First-principles data

initially bare TiN(100), then modified (N replaced by O: 1.4 per nm²), recoil ejection of TiO from the surface, kick along the outward normal to the group TiO as a whole with ligands that it shared with its neighbours, which has 4 Ti-N and 4 O-Ti bonds to the surface and whose Ti lies 0.20 Å below the highest atom, 0.71 nm² cell at 0 K, one trajectory after a recoil of 11.17 eV
functional: r2SCAN molecular dynamics
perpendicular kinetic energy E_⊥ of TiO at 109.96 fs: 1.01 eV
perpendicular kinetic energy E_⊥ of TiO at 139.62 fs: 0.80 eV